| Compound | Space group | Case | Functional | Remark | Result |
|---|---|---|---|---|---|
| alpha-quartz silica | No. 154 | Pt interstitial defect (Pt_i), net spin moment: 1 μB for charge -1, 0 μB for charge -2, metastable defect configuration for charge -1 | r2SCAN | one charge is never the lowest (negative U); such values missed their lab check | emission width at 0 K (electron capture at charge -1) 0.53 eV; emission width at 0 K (hole capture at charge -2) 0.50 eV |
| gallium nitride | - | B-vacancy pair (B_Ga–V_Ga), spin-polarized, total moment 1 μB at charge state -2 and 0 μB at charge state -3 | HISS | such values missed their lab check | emission width at 0 K (hole capture at charge -3) 0.48 eV |
| HfSiO4 | I41/amd | vacancy of Hf, net spin 1 μB at charge -3 and 0 μB at charge -4 | HISS | one charge is never the lowest (negative U); such values missed their lab check | emission width at 0 K (electron capture at charge -3) 0.67 eV |
| monoclinic hafnium oxide | No. 14 | Li interstitial defect (Li_i), spin-polarized, total moment 1 μB at charge state 0 and 0 μB at charge state -1 | DD-r2SCAN | one charge is never the lowest (negative U); the host also self-traps holes; such values missed their lab check | emission width at 0 K (hole capture at charge -1) 0.49 eV |
| 4H-silicon carbide | - | vacancy-vacancy pair (V_C–V_C), hk configuration on C sites, total magnetic moment 0 μ_B for q = +2 and 1 μ_B for q = +1 | HISS | such values missed their lab check | emission width at 0 K (electron capture at charge +2) 0.41 eV; emission width at 0 K (hole capture at charge +1) 0.41 eV |
| gallium arsenide | - | substitutional Mn on the Ga site (Mn_Ga), spin-polarized, total moment 4 μB at charge state 0 and 5 μB at charge state -1 | DD-r2SCAN | depends on the cell's size; such values missed their lab check | emission width at 0 K (electron capture at charge 0) 0.08 eV; emission width at 0 K (hole capture at charge -1) 0.07 eV |
| α-alumina | No. 167 | substitutional Ru on the Al site (Ru_Al), spin-polarized, total moment 3 μB at charge state +2 and 2 μB at charge state +1 | r2SCAN | such values missed their lab check | emission width at 0 K (electron capture at charge +2) 0.69 eV |
| diamond cubic Si | Fd-3m | Zn on Si's site next to a vacancy of Si, net spin 0 μB at charge 0 and 1 μB at charge -1 | HSE06 | it has rearranged away from the named sites; such values missed their lab check | emission width at 0 K (electron capture at charge 0) 0.06 eV; emission width at 0 K (hole capture at charge -1) 0.07 eV |
| monoclinic zirconia | No. 14 | Zr vacancy (V_Zr), net spin moment: 1 μB for charge -1, 0 μB for charge -2, metastable defect configuration for charge -1 | HSE06 | one charge is never the lowest (negative U); such values missed their lab check | emission width at 0 K (electron capture at charge -1) 0.53 eV |
| β-gallium oxide | - | Ga vacancy (V_Ga), Ga site with 4 O ligands, mean bond length 1.84 Å, net spin moment 2 μB when the charge is -1 and 1 μB when it is -2, metastable geometry at charge -1 | DD-r2SCAN | one charge is never the lowest (negative U); the host also self-traps holes; such values missed their lab check | emission width at 0 K (hole capture at charge -2) 0.56 eV |
| Si2N2O | Cmc21 | vacancy of Si, net spin 0 μB at charge 0 and 1 μB at charge -1, in a metastable form at charge -1 | HISS | one charge is never the lowest (negative U); such values missed their lab check | emission width at 0 K (electron capture at charge 0) 0.76 eV; emission width at 0 K (hole capture at charge -1) 0.75 eV |
| IGZO | No. 10 | Mg-vacancy pair (Mg_Zn–V_O), cation-ordered model, O sublattice site surrounded by 3 In + 1 Zn at 2.12 Å on average, spin moment 1 μB at charge +1 and 0 μB at charge 0, higher-energy local minimum at charge 0 | DD-r2SCAN | one charge is never the lowest (negative U); the pair isn't bound at some charges; such values missed their lab check | emission width at 0 K (hole capture at charge 0) 0.45 eV |